First-principles data

Formula & Space group & Theory & d_avg (Cu site to first-shell neighbours) [angstrom] \\
\hline
cesium copper sulfide (CsCu3S2) & C2/m, monoclinic & DFT-PBEsol & 2.488 \\